Computed values

We ran the RPA on the rivals' mixture (on r2SCAN's orbitals) on Ni<sub>4</sub>Hf<sub>3</sub>Ge<sub>4</sub> in Immm and found that its energy relative to the competing phase assemblage in the random-phase approximation is 7 meV per atom.